We ran r²SCAN+rVV10 on initially bare monoclinic ZrO2(-111), after replacing 1.5 O per nm² by S (1.33 nm² cell) (remark: from a provisional projection) and found that its S-Zr ICOHP (avg.), added S attached to 3 Zr is -3.44 eV and its ICOBI-derived mean bond order of S–Zr bonds formed by added S having 3 Zr in the first coordination shell is 0.64.